SrRuO3 (space group Cmcm) / GGA-PBEsol (remark: doubtful: it includes the strain energy of another functional's geometry) / formation energy: -1.83 eV/atom
AuIn (space group Pm-3m) / MACE-MPA-0 (machine-learned potential) / formation energy: -0.12 eV/atom; vs measured: AuIn (phase not stated): formation enthalpy = -10.8 kcal/mol (298.15 K)
HfZrN2F2 (space group P-4m2) / rVV10 / formation energy: -2.50 eV/atom
SnGe3S4 (space group Cmmm) / PET-OMAD-S (machine-learned potential) / formation energy: -0.31 eV/atom
MnFePtNi (space group P4mm) / GGA-PBEsol / formation energy: -0.07 eV/atom
CdGeN2 (space group R3m) / GGA-PBE (remark: doubtful: it includes the strain energy of another functional's geometry) / formation energy: 0.36 eV/atom
WMoS2Se2 (space group P-6m2) / MACE-MPA-0+D3(BJ) (machine-learned potential) / formation energy: -0.78 eV/atom
GaAl5N6 (space group Pm) / PET-OMAD-S (machine-learned potential) / formation energy: -1.33 eV/atom
Zn2VO4 (space group Imma) / PBE+U / formation energy: -2.06 eV/atom
ZrTaSnSe6 (space group P3m1) / LAK (remark: doubtful: it includes the strain energy of another functional's geometry) / formation energy: -0.83 eV/atom
CuMn7C2 (space group P4/mmm) / GGA-PBE (remark: doubtful: it includes the strain energy of another functional's geometry) / formation energy: 0.16 eV/atom
GaAlNP (space group P3m1) / GGA-PBE / formation energy: -0.43 eV/atom
In4P3As (space group Amm2) / MACE-MPA-0+D3(BJ) (machine-learned potential) / formation energy: -0.18 eV/atom
Sr2CdWS6 (space group I4/m) / GGA-PBEsol / formation energy: -1.03 eV/atom
Ge5Si3 (space group Pm) / r²SCAN / formation energy: 0.03 eV/atom
Li2TaNbO6 (space group Pmm2) / SevenNet-l3i5 (machine-learned potential) / formation energy: -2.51 eV/atom
ordered Sn0.1Ge0.7Si0.2 (space group R3m) / PET-MAD-S 1.6 (machine-learned potential) / formation energy: 0.05 eV/atom
Tl2AgTiF6 (space group Fm-3m) / GGA-PBE (remark: doubtful: the cells may be in different spin or electronic states, so their differences needn't come from the stated change) / formation energy: -2.27 eV/atom
Cu3ZnS4 (space group P3m1) / MACE-MPA-0 (machine-learned potential) / formation energy: -0.32 eV/atom
ScBi2FeO6 (space group R3) / LAK (remark: not the ground state; doubtful: it includes the strain energy of another functional's geometry) / formation energy: -2.09 eV/atom
GaBAsSb (space group R3m) / GGA-PBE / formation energy: 0.06 eV/atom
BaBiS2F (space group P4/nmm) / r²SCAN (remark: doubtful: it includes the strain energy of another functional's geometry) / formation energy: -1.98 eV/atom
ZrSn3Te8 (space group R-3m) / GGA-PBEsol / formation energy: -0.26 eV/atom
In2AlPSb2 (space group P3m1) / PW91 / formation energy: -0.17 eV/atom